Computed values

AsSbI6 in R3 was studied in PET-MAD-S 1.6+D3(BJ) (machine-learned potential), where its shear modulus (Hill average) equals 8.75 GPa, its Young's modulus (Hill average) equals 21.40 GPa, its elastic constant C11 equals 28.88 GPa, its elastic constant C12 equals 7.23 GPa, its elastic constant C13 equals 5.63 GPa and its elastic constant C33 equals 22.35 GPa.